Calculated properties

Hf2GaAl (P4/mmm), (111) surface by r2SCAN → WF 4.21 eV